Crystal, Symmetry, System, Theory, Remark, Result
"amorphous mixed oxide of indium, gallium and zinc in the atomic proportions 1:3:6", -, "In atom (neighbours O at 2.07, 2.16, 2.29 and 2.63 Å; nearest metal Zn at 3.20 Å; 2.04 Å from the defect) with the most spin in its sphere at an O vacancy (charge +1; the missing O was bonded to 1 In and 2 Zn; nearest metals In at 2.0 Å, Zn at 2.5 Å, Zn at 2.9 Å, Zn at 2.9 Å and Zn at 3.0 Å)", LAK on r2SCAN geometries, a learned potential made the glass; it may ionize in a larger cell; this form is never the stable one in HSE06, net s spin on the atom (in its PAW sphere) 0.196 electrons; net p spin on the atom (in its PAW sphere) 0.081 electrons; net d spin on the atom (in its PAW sphere) -0.007 electrons
polar Pca2₁ HfO2 containing Sc on 12.5% of cation sites together with compensating O-site vacancies on 3.12% of O sites, -, "(001) thin film under -2% epitaxial strain, equal biaxial, one Hf28Sc4O62 SQS supercell, single-domain, Cartesian 1 along the longest lattice vector of the polar cell, 3 along +P with fluorite as the zero of polarization", r2SCAN, not checked against measurements, "piezoelectric constant d33,f of a clamped film (along its normal) -1.05 pm/V"
H2* ⟶ 2 H* on Mo3Si(110) with Si termination, -, -, harmonic transition-state theory on optB88-vdW//rev-vdW-DF2, the same calculation in rev-vdW-DF2 missed its lab check on barriers, "log10 of the forward rate constant in s⁻¹ (200 °C) 9.9; log10 of the forward rate constant in s⁻¹ (300 °C) 10.4; log10 of the forward rate constant in s⁻¹ (400 °C) 10.7; log10 of the backward rate constant in s⁻¹ (300 °C, per site at unit coverages) 13.1; log10 of the reaction probability per collision from the gas (300 °C) -2.3"
Mo(110)/w-Al0.67Sc0.33N(0001)/Mo(110) capacitor in short circuit, -, "8-cation-layer monodomain film, minority cations ordered in zigzag chains, sharp interfaces, bcc Mo electrodes strained to the film lattice", r2SCAN+rVV10, this method missed its lab check; includes any change in the interface's bonding, "change in the electron barrier on polarization switching (pointing away from the electrode minus toward it) -0.37 eV; change in the electron barrier on polarization switching (pointing away from the electrode minus toward it, scaled to a thick film) -0.36 eV; effective screening length -0.015 Å"
a-SiO2 slab with 4.1 surface OH per nm², -, "reaction O-[C2H6ClSi]* + HfCl4 → O-HfCl3* + [C2H6ClSi]Cl at a full inhibitor layer of dichlorodimethylsilane (bound by SiMe2Cl2 + H* → SiC2H6Cl* + HCl; 2.8 per nm²), supercell area of 1.45 nm²", optB88-vdW//r2SCAN+rVV10, not checked against measurements; one patch of a glass that a learned potential made; the slab has a lower form, transition-state energy (relative to the separated reactants) 1.28 eV; activation barrier (from the adsorbed state) 1.88 eV; reaction energy (from the separated reactants to the adsorbed products) -0.02 eV; reaction energy (from the separated reactants to the separated products) 0.39 eV
OSG (SiCOH) with one methyl group per three Si atoms (modeled as Si30C10O55H30), -, "reaction Si-O + NH3 → Si-NH2 + H-O of one molecule with one Si-O bond, attack on Si bonded to 4 O, cleaving one typical 1.61 Å bond to O that bridges 2 Si at 132°", r2SCAN on r2SCAN+rVV10 geometries, the same calculation in r2SCAN+rVV10 missed its lab check on reaction energies; the glass is a bond-switching model, "reaction energy (from the free gas and the empty glass, negative if favourable) 1.16 eV"
interstitial H near the interface of amorphous Al2O3 on amorphous InGa3Zn2O8, -, "5.5 Å into the amorphous InGa3Zn2O8 from interface 2, bonded to 1 O at charge +1, bonded to 2 Ga at charge -1", TASK, one site in one model; the same calculation in HSE06 missed its lab check, effective correlation energy U (charge 0) -4.23 eV
NbP, I4_1md, "freestanding [110]-oriented nanowire, 1.25 nm in diameter,, wire stoichiometry Nb18P18, 36 atoms in the 1D unit cell", r2SCAN, "this method missed its lab check on elements' work functions; partly reconstructed from the ideal cut; magnetic here, unlike the bulk, perhaps spuriously", work function 4.15 eV
elementary step cyclo[CH(SiI)CHCHCHCH]_ads → Cp_ads + SiI_ads at the silicon-terminated NiSi2(111) surface, -, -, RPBE//rev-vdW-DF2, -, activation barrier from the adsorbed reactant 0.28 eV
"AsH3 adsorbed on Ge(100)-(2×1), with one H on each dimer atom", -, "coverage 0.78 per nm², intact", rev-vdW-DF2//r2SCAN+rVV10, not checked against measurements, adsorption energy (negative if bound) -0.19 eV
"indium zinc oxide (amorphous, 1 In per 2 Zn)", -, "O atom (bonded to 2 In and 2 Zn; 3.01 Å from the defect) at an O vacancy holding two H (charge +2; as one H on metal and a hydroxyl; the missing O was bonded to 2 In and 2 Zn; nearest metals Zn at 1.9 Å, In at 2.0 Å, In at 2.3 Å, Zn at 3.0 Å and Zn at 3.5 Å)", HSE06 on r2SCAN geometries, such values missed their lab check; a learned potential made the glass, quadrupole coupling C_Q of ¹⁷O 2.80 MHz
the gas-phase reaction AlH2(CH3CH(CH3)O) → AlH2(CH3) + CH3CHO, -, -, transition-state theory on ωB97M(2)//PBE0-D3(BJ) with Lindemann falloff, the same calculation in ωB97M-V missed its lab check on main-group rates; the saddle lies below the separated products, "log10 of the rate constant in s⁻¹ (300 °C, in 100 Pa of N2) -2.1"
amorphous In-Ga oxide (In:Ga = 1:1), -, "O atom (bonded to 1 In and 2 Ga; 3.97 Å from the defect) at interstitial H (charge -1; as a hydroxyl; nearest metals In at 2.7 Å, In at 2.7 Å, Ga at 2.9 Å, In at 3.0 Å and In at 3.0 Å)", LAK on r2SCAN geometries, "such values missed their lab check; a learned potential made the glass; metals trap two of the electrons, and in HSE06 such forms are almost never as stable as charge +1", quadrupole coupling C_Q of ¹⁷O 5.89 MHz
the reaction SiHCH3* → SiCH3* + H* on Co/Si-terminated CoSi(100), -, -, harmonic transition-state theory on r2SCAN+rVV10//rev-vdW-DF2, the same calculation in rev-vdW-DF2 missed its lab check on barriers; the slab's lower magnetic state isn't used, log10 of the forward rate constant in s⁻¹ (200 °C) 9.5; log10 of the forward rate constant in s⁻¹ (300 °C) 10.2; log10 of the forward rate constant in s⁻¹ (400 °C) 10.8
amorphous phase of InGaZnO4 (3 K/ps quench), -, "O atom (bonded to 1 In, 1 Ga and 1 Zn; 2.98 Å from the defect) at an O vacancy (charge 0; the missing O was bonded to 1 In, 1 Ga and 2 Zn; nearest metals Ga at 1.6 Å, Zn at 1.9 Å, Zn at 2.5 Å, In at 2.5 Å and Ga at 3.5 Å)", r2SCAN, not checked against measurements; a learned potential made the glass; with the core hole its sign may differ, initial-state O 1s binding-energy shift (relative to its element's mean in the defect-free film) -0.62 eV; initial-state O 1s binding-energy shift (relative to the same atom without the defect) -0.33 eV
substitutional W at a site 5.2 Å below the Rh(110) surface, -, -, BEEF-vdW on rescaled rev-vdW-DF2 geometries, the same calculation in rev-vdW-DF2 missed its lab check on pure metals, "substitution energy (W taken from solid W, Rh returned to solid Rh) -1.05 eV"
elementary step Mo(C6H6)(CO)2* + * → Mo(C6H6)(CO)* + CO* on Mo(110), -, -, RPBE//rev-vdW-DF2, "the saddle has no imaginary mode on a rigid slab; the barrier may be too low, as DFT didn't follow the whole path", activation barrier from the adsorbed reactant 0.57 eV
dipolar dissociation (DD) channel e⁻ + InCl(PH3) → Cl⁻ + [In(PH3)]⁺ + e⁻ (gas phase), -, -, CCSD(T)//ωB97X-D3(BJ), not checked against measurements, thermochemical threshold energy at 0 K 6.12 eV
monoclinic HfO2, P21/c, "Sn on Hf's site next to interstitial H, charge 0, spin 1/2, about C1 symmetry, nucleus: O with 3 Hf at 2.12 to 2.22 Å and 1 Sn at 2.34 Å, 2.34 Å from the atom with the most spin", r2SCAN on HSE06 geometries, this charge is never the stable one; in a test radical the isotropic part was over 25% off the all-electron value, isotropic ¹⁷O hyperfine coupling a -49.3 MHz; axial ¹⁷O hyperfine coupling b (A∥ = a + 2b) -7.70 MHz
CoSi2, Fm-3m, "unsupported 0.51-nm-thick nanosheet with (111) faces, made, 5 atomic layers, symmetric Si termination, as-cut d_12 = 1.53 Å to the subsurface Si layer, T = 300 K, I ∥ [1-21]", RPBE on rescaled r2SCAN geometries, not checked against measurements, ballistic conductance per width (Fermi level shifted by -0.2 eV) 6.17 G₀/nm; ballistic conductance per width (Fermi level shifted by -0.1 eV) 5.89 G₀/nm; ballistic conductance per width (Fermi level shifted by +0.1 eV) 5.59 G₀/nm; ballistic conductance per width (Fermi level shifted by +0.2 eV) 5.53 G₀/nm
gas-phase dissociation TiPhCl3 → TiPhCl2 + Cl, -, -, PBE0-D3(BJ)//ωB97X-D3(BJ), not checked against measurements, bond dissociation energy at 0 K 4.12 eV
amorphous Si28B24N54C8H10 cell representing SiBCN with 8 at.% H, -, "reaction B-C + NH3 → B-NH2 + H-C of one molecule with one B-C bond, at one 1.72 Å B–C bond selected for a low transition-state energy, attacked B coordinated by 1 N and 2 C, leaving C by 4 B at 87°, 109° and 119° to that bond", r2SCAN+rVV10, this method missed its lab check on reaction energies; the glass is a bond-switching model; this glass's gap and easiest reactions may be those of defects, "reaction energy (from the free gas and the empty glass, negative if favourable) -1.41 eV"
asymmetric 67° grain boundary (0 1 -3)/(-3 -2 3) in D023 Al3Zr, -, -, r2SCAN + Landauer transport, this method missed its lab check on pure metals' clean boundaries; a form of nearly equal energy has another resistance, specific resistance 2.73 fΩ m²; mean electron reflection probability (incident from the (0 1 -3) grain) 51.5 %; mean electron reflection probability (incident from the (-3 -2 3) grain) 54.8 %; Landauer conductance per area 0.1949 ×10¹⁵ S/m²
Co(CO)3⁻ + Cl dissociation channel of isolated CoCl(CO)3⁻, -, -, ωB97M-V//ωB97X-D3(BJ), not checked against measurements; far from the other functionals; the double hybrid and the other functionals disagree, dissociation energy at 0 K 4.04 eV
HfO4Zr, P-1, "substitutional Er impurity at the Hf site (Er(Hf)), alloy with an ordered atomic arrangement", r2SCAN, -, "distance from the Er atom to its nearest neighbour, O (charge 0) 2.15 Å; displacement of the Er atom from the lattice site (charge 0) 0.06 Å"
I atom elimination from ReI2 upon gas-phase electron capture to leave the ReI⁻ anion, -, -, PBE0-D3(BJ)//ωB97X-D3(BJ), not checked against measurements, thermochemical threshold energy at 0 K 1.73 eV
α-Al2O3, R-3c, "substitutional La impurity at the Al site complexed with an interstitial H atom (La(Al)–H(i)), charge -1, atom: Al with 1 H at 1.70 Å and 6 O at 1.85 to 2.20 Å, 1.7 Å from the defect", PBEsol ΔSCF on r2SCAN geometries, "such values missed their lab check, which had only other elements", core-level Al 2p binding-energy shift (relative to the perfect crystal) -0.56 eV
RuH(PF3)2⁻ formation through loss of neutral PF3 in DEA to gaseous RuH(PF3)3, -, -, ωB97M-V//ωB97X-D3(BJ), not checked against measurements, thermochemical threshold energy at 0 K -0.55 eV
Ga2O3 (amorphous), -, "O atom (bonded to 3 Ga; 3.45 Å from the defect) (the higher in coupling of 2 such) at an O vacancy holding one H (charge -1; as H on metal; the missing O was bonded to 4 Ga; nearest metals Ga at 1.2 Å, Ga at 1.5 Å, Ga at 3.2 Å, Ga at 3.4 Å and Ga at 3.4 Å)", r2SCAN, "such values missed their lab check; a learned potential made the glass; metals trap two of the electrons, and in HSE06 such forms are almost never as stable as charge +1", quadrupole coupling C_Q of ¹⁷O 4.86 MHz; field-gradient asymmetry η 0.52
a single W adatom on Ru(0001) with a quarter monolayer of S, -, -, RPBE, the same calculation in r2SCAN+rVV10 missed its lab check on metal adatoms; the added element's arrangement is assumed, adsorption energy from the free atom (negative if bound) -5.979 eV
"magnesium- and hafnium-codoped wurtzite GaN, with 8.33% and 8.33% of cation sites occupied, respectively", -, "(0001) thin film under 0% biaxial strain, one quasirandom Ga40Mg4Hf4N48 supercell", LDA, not checked against measurements, static permittivity perpendicular to c (at fixed strain) 10.11; static permittivity along c (at fixed strain) 12.22
wurtzite GaN with Zn on 8.33% of the cation sites and Ti on 8.33% of the cation sites, -, "(0001) film at 0% biaxial strain, one quasi-random Ga40Zn4Ti4N48 cell", r2SCAN, not checked against measurements, static permittivity perpendicular to c (at fixed strain) 10.50; static permittivity along c (at fixed strain) 12.38